hexagonal ZnO (P6₃mc) (WZ, [0001] tension, other σij = 0) was studied in r2SCAN, where its distance between the Zn-O neighbours that the load stretches most (at 12.5% tensile strain) equals 2.075 Å, its distance between the Zn-O neighbours that the load stretches most (at 15% tensile strain) equals 2.122 Å, its distance between the Zn-O neighbours that the load stretches most (at 16.6% tensile strain) equals 2.184 Å, its distance between the Zn-O neighbours that the load stretches most (at 17.5% tensile strain) equals 2.235 Å, its distance between the Zn-O neighbours that the load stretches most (at 18.1% tensile strain) equals 2.271 Å and its distance between the Zn-O neighbours that the load stretches most (at 18.8% tensile strain) equals 2.364 Å.